## AuRhGe2S6 (Pc, no. 7)
PET-MAD, harmonic, on a structure that the potential relaxed and DFT didn't results
lowest optical phonon at Γ (negative if imaginary) by a learned potential: 13 cm⁻¹
highest phonon at Γ without the LO shift by a learned potential: 445 cm⁻¹
lowest phonon among the waves that double the cell (negative if imaginary) by a learned potential: 5 cm⁻¹
most imaginary phonon (negative, or 0 if there is none) by a learned potential: 0 cm⁻¹
top of the phonon spectrum by a learned potential: 445 cm⁻¹
mean phonon frequency by a learned potential: 229 cm⁻¹

## Rh2PdSi3 (Pnma, no. 62)
PET-MAD, harmonic, on a structure that the potential relaxed and DFT didn't results
lowest optical phonon at Γ (negative if imaginary) by a learned potential: 91 cm⁻¹
highest phonon at Γ without the LO shift by a learned potential: 428 cm⁻¹
lowest phonon among the waves that double the cell (negative if imaginary) by a learned potential: 54 cm⁻¹
most imaginary phonon (negative, or 0 if there is none) by a learned potential: 0 cm⁻¹
top of the phonon spectrum by a learned potential: 428 cm⁻¹
mean phonon frequency by a learned potential: 232 cm⁻¹

## AuCAs (Pm, no. 6)
PET-MAD, harmonic, on a structure that the potential relaxed and DFT didn't results
lowest optical phonon at Γ (negative if imaginary) by a learned potential: -6 cm⁻¹
highest phonon at Γ without the LO shift by a learned potential: 1536 cm⁻¹
lowest phonon among the waves that double the cell (negative if imaginary) by a learned potential: -6 cm⁻¹
top of the phonon spectrum by a learned potential: 1610 cm⁻¹

## ZnScNb2N5 (Cm)
PET-MAD, harmonic, on a structure that the potential relaxed and DFT didn't results
lowest optical phonon at Γ (negative if imaginary) by a learned potential: -71 cm⁻¹
highest phonon at Γ without the LO shift by a learned potential: 799 cm⁻¹
lowest phonon among the waves that double the cell (negative if imaginary) by a learned potential: -73 cm⁻¹
most imaginary phonon (negative, or 0 if there is none) by a learned potential: -73 cm⁻¹
top of the phonon spectrum by a learned potential: 826 cm⁻¹

## CoAgAs (P21/c, no. 14)
a learned potential, harmonic, on a structure that the potential relaxed and DFT didn't results
lowest optical phonon at Γ (negative if imaginary) by a learned potential: 15 cm⁻¹
highest phonon at Γ without the LO shift by a learned potential: 332 cm⁻¹
lowest phonon among the waves that double the cell (negative if imaginary) by a learned potential: 8 cm⁻¹
most imaginary phonon (negative, or 0 if there is none) by a learned potential: 0 cm⁻¹
top of the phonon spectrum by a learned potential: 332 cm⁻¹
mean phonon frequency by a learned potential: 171 cm⁻¹

## bismuth sesquioxide (Pna21, no. 33)
a learned potential, harmonic, on a structure that the potential relaxed and DFT didn't results
lowest optical phonon at Γ (negative if imaginary) by a learned potential: 21 cm⁻¹
highest phonon at Γ without the LO shift by a learned potential: 581 cm⁻¹
lowest phonon among the waves that double the cell (negative if imaginary) by a learned potential: -22 cm⁻¹
most imaginary phonon (negative, or 0 if there is none) by a learned potential: -22 cm⁻¹
top of the phonon spectrum by a learned potential: 593 cm⁻¹

## NdZr3Ta2 (Cmcm)
PET-OMat, harmonic, on a structure that the potential relaxed and DFT didn't results
lowest optical phonon at Γ (negative if imaginary) by a learned potential: 5 cm⁻¹
highest phonon at Γ without the LO shift by a learned potential: 182 cm⁻¹
lowest phonon among the waves that double the cell (negative if imaginary) by a learned potential: -22 cm⁻¹
most imaginary phonon (negative, or 0 if there is none) by a learned potential: -22 cm⁻¹
top of the phonon spectrum by a learned potential: 197 cm⁻¹

## TiWO5 (P21/c, no. 14)
PET-MAD, harmonic, on a structure that the potential relaxed and DFT didn't results
lowest optical phonon at Γ (negative if imaginary) by a learned potential: 52 cm⁻¹
highest phonon at Γ without the LO shift by a learned potential: 943 cm⁻¹
lowest phonon among the waves that double the cell (negative if imaginary) by a learned potential: 35 cm⁻¹
most imaginary phonon (negative, or 0 if there is none) by a learned potential: 0 cm⁻¹
top of the phonon spectrum by a learned potential: 978 cm⁻¹
mean phonon frequency by a learned potential: 390 cm⁻¹

## ScS2 (P2/c, no. 13)
PET-MAD, harmonic, on a structure that the potential relaxed and DFT didn't results
lowest optical phonon at Γ (negative if imaginary) by a learned potential: 15 cm⁻¹
highest phonon at Γ without the LO shift by a learned potential: 471 cm⁻¹
lowest phonon among the waves that double the cell (negative if imaginary) by a learned potential: 6 cm⁻¹
most imaginary phonon (negative, or 0 if there is none) by a learned potential: 0 cm⁻¹
top of the phonon spectrum by a learned potential: 473 cm⁻¹
mean phonon frequency by a learned potential: 221 cm⁻¹

## In3AsS6 (P-1, no. 2)
PET-MAD, harmonic, on a structure that the potential relaxed and DFT didn't results
lowest optical phonon at Γ (negative if imaginary) by a learned potential: 42 cm⁻¹
highest phonon at Γ without the LO shift by a learned potential: 342 cm⁻¹
lowest phonon among the waves that double the cell (negative if imaginary) by a learned potential: 12 cm⁻¹
most imaginary phonon (negative, or 0 if there is none) by a learned potential: 0 cm⁻¹
top of the phonon spectrum by a learned potential: 342 cm⁻¹
mean phonon frequency by a learned potential: 181 cm⁻¹

## LaRhB (Cmmm, no. 65)
PET-MAD, harmonic, on a structure that the potential relaxed and DFT didn't results
lowest optical phonon at Γ (negative if imaginary) by a learned potential: 7 cm⁻¹
highest phonon at Γ without the LO shift by a learned potential: 1141 cm⁻¹
lowest phonon among the waves that double the cell (negative if imaginary) by a learned potential: 3 cm⁻¹
most imaginary phonon (negative, or 0 if there is none) by a learned potential: 0 cm⁻¹
top of the phonon spectrum by a learned potential: 1141 cm⁻¹
mean phonon frequency by a learned potential: 255 cm⁻¹

## Cu2CSe3 (P1, no. 1)
PET-MAD, harmonic, on a structure that the potential relaxed and DFT didn't results
lowest optical phonon at Γ (negative if imaginary) by a learned potential: 5 cm⁻¹
highest phonon at Γ without the LO shift by a learned potential: 1751 cm⁻¹
lowest phonon among the waves that double the cell (negative if imaginary) by a learned potential: 2 cm⁻¹
most imaginary phonon (negative, or 0 if there is none) by a learned potential: 0 cm⁻¹
top of the phonon spectrum by a learned potential: 1791 cm⁻¹
mean phonon frequency by a learned potential: 275 cm⁻¹

## Cu2RuS3 (Pca21, no. 29)
PET-MAD, harmonic, on a structure that the potential relaxed and DFT didn't results
lowest optical phonon at Γ (negative if imaginary) by a learned potential: 22 cm⁻¹
highest phonon at Γ without the LO shift by a learned potential: 399 cm⁻¹
lowest phonon among the waves that double the cell (negative if imaginary) by a learned potential: 9 cm⁻¹
most imaginary phonon (negative, or 0 if there is none) by a learned potential: 0 cm⁻¹
top of the phonon spectrum by a learned potential: 399 cm⁻¹
mean phonon frequency by a learned potential: 221 cm⁻¹

## Al2HfS5 (I-4m2, no. 119)
PET-MAD, harmonic, on a structure that the potential relaxed and DFT didn't results
lowest optical phonon at Γ (negative if imaginary) by a learned potential: 36 cm⁻¹
highest phonon at Γ without the LO shift by a learned potential: 492 cm⁻¹
lowest phonon among the waves that double the cell (negative if imaginary) by a learned potential: 21 cm⁻¹
most imaginary phonon (negative, or 0 if there is none) by a learned potential: 0 cm⁻¹
top of the phonon spectrum by a learned potential: 492 cm⁻¹
mean phonon frequency by a learned potential: 251 cm⁻¹

## caesium perchlorate (Cmcm, no. 63)
a learned potential, harmonic, on a structure that the potential relaxed and DFT didn't results
lowest optical phonon at Γ (negative if imaginary) by a learned potential: 8 cm⁻¹

## Sr2YAlO5 (P21/c, no. 14)
PET-MAD, harmonic, on a structure that the potential relaxed and DFT didn't results
lowest optical phonon at Γ (negative if imaginary) by a learned potential: 56 cm⁻¹
highest phonon at Γ without the LO shift by a learned potential: 795 cm⁻¹
lowest phonon among the waves that double the cell (negative if imaginary) by a learned potential: 40 cm⁻¹
most imaginary phonon (negative, or 0 if there is none) by a learned potential: 0 cm⁻¹
top of the phonon spectrum by a learned potential: 811 cm⁻¹
mean phonon frequency by a learned potential: 320 cm⁻¹

## Y2AgCuO4 (Amm2, no. 38)
PET-MAD, harmonic, on a structure that the potential relaxed and DFT didn't results
lowest optical phonon at Γ (negative if imaginary) by a learned potential: -26 cm⁻¹
highest phonon at Γ without the LO shift by a learned potential: 588 cm⁻¹
lowest phonon among the waves that double the cell (negative if imaginary) by a learned potential: -154 cm⁻¹
most imaginary phonon (negative, or 0 if there is none) by a learned potential: -154 cm⁻¹
top of the phonon spectrum by a learned potential: 656 cm⁻¹

## ZrSi6 (Cmcm)
PET-MAD, harmonic, on a structure that the potential relaxed and DFT didn't results
lowest optical phonon at Γ (negative if imaginary) by a learned potential: 62 cm⁻¹
highest phonon at Γ without the LO shift by a learned potential: 519 cm⁻¹
lowest phonon among the waves that double the cell (negative if imaginary) by a learned potential: 33 cm⁻¹
most imaginary phonon (negative, or 0 if there is none) by a learned potential: 0 cm⁻¹
top of the phonon spectrum by a learned potential: 519 cm⁻¹
mean phonon frequency by a learned potential: 297 cm⁻¹

## BiPtAlSe4 (Pnma, no. 62)
PET-MAD, harmonic, on a structure that the potential relaxed and DFT didn't results
lowest optical phonon at Γ (negative if imaginary) by a learned potential: 22 cm⁻¹
highest phonon at Γ without the LO shift by a learned potential: 402 cm⁻¹
lowest phonon among the waves that double the cell (negative if imaginary) by a learned potential: 12 cm⁻¹
most imaginary phonon (negative, or 0 if there is none) by a learned potential: 0 cm⁻¹
top of the phonon spectrum by a learned potential: 402 cm⁻¹
mean phonon frequency by a learned potential: 159 cm⁻¹

## ScGaHfO5 (P2/m, no. 10)
PET-MAD, harmonic, on a structure that the potential relaxed and DFT didn't results
lowest optical phonon at Γ (negative if imaginary) by a learned potential: 41 cm⁻¹
highest phonon at Γ without the LO shift by a learned potential: 793 cm⁻¹
lowest phonon among the waves that double the cell (negative if imaginary) by a learned potential: 21 cm⁻¹
most imaginary phonon (negative, or 0 if there is none) by a learned potential: 0 cm⁻¹
top of the phonon spectrum by a learned potential: 804 cm⁻¹
mean phonon frequency by a learned potential: 369 cm⁻¹

## TaCoSi2 (Cmce, no. 64)
PET-MAD, harmonic, on a structure that the potential relaxed and DFT didn't results
lowest optical phonon at Γ (negative if imaginary) by a learned potential: 71 cm⁻¹
highest phonon at Γ without the LO shift by a learned potential: 480 cm⁻¹
lowest phonon among the waves that double the cell (negative if imaginary) by a learned potential: 39 cm⁻¹
most imaginary phonon (negative, or 0 if there is none) by a learned potential: 0 cm⁻¹
top of the phonon spectrum by a learned potential: 480 cm⁻¹
mean phonon frequency by a learned potential: 247 cm⁻¹

## ZnScN (P4/nmm, no. 129)
PET-MAD, harmonic, on a structure that the potential relaxed and DFT didn't results
lowest optical phonon at Γ (negative if imaginary) by a learned potential: 15 cm⁻¹
highest phonon at Γ without the LO shift by a learned potential: 623 cm⁻¹
lowest phonon among the waves that double the cell (negative if imaginary) by a learned potential: -65 cm⁻¹
most imaginary phonon (negative, or 0 if there is none) by a learned potential: -65 cm⁻¹
top of the phonon spectrum by a learned potential: 642 cm⁻¹

## Pt4Ge5 (Pmn21, no. 31)
PET-MAD, harmonic, on a structure that the potential relaxed and DFT didn't results
lowest optical phonon at Γ (negative if imaginary) by a learned potential: 27 cm⁻¹
highest phonon at Γ without the LO shift by a learned potential: 241 cm⁻¹
lowest phonon among the waves that double the cell (negative if imaginary) by a learned potential: 14 cm⁻¹
most imaginary phonon (negative, or 0 if there is none) by a learned potential: 0 cm⁻¹
top of the phonon spectrum by a learned potential: 241 cm⁻¹
mean phonon frequency by a learned potential: 138 cm⁻¹

## Ni5B3 (I4/mcm, no. 140)
PET-MAD, harmonic, on a structure that the potential relaxed and DFT didn't results
lowest optical phonon at Γ (negative if imaginary) by a learned potential: 88 cm⁻¹
highest phonon at Γ without the LO shift by a learned potential: 727 cm⁻¹
lowest phonon among the waves that double the cell (negative if imaginary) by a learned potential: -85 cm⁻¹
most imaginary phonon (negative, or 0 if there is none) by a learned potential: -85 cm⁻¹
top of the phonon spectrum by a learned potential: 727 cm⁻¹